CsZnAs (cesium zinc arsenide) in No. 12, (010)-oriented surface, thickness t = 4.2 Å / TM / electron affinity: 2.69 eV
(001)-oriented Ta₄SiSe₈ surface in No. 216, thickness t = 10.3 Å / DFT (LDA) / electron affinity: 4.52 eV
(100)-oriented Tl₂HSBr surface in No. 11, thickness t = 18.0 Å / DFT (LDA) / electron affinity: 3.34 eV
RbScGeCl6 in P312, (11-20) surface, 10.0 Å film / hybrid DFT (HSE06) / electron affinity: 2.97 eV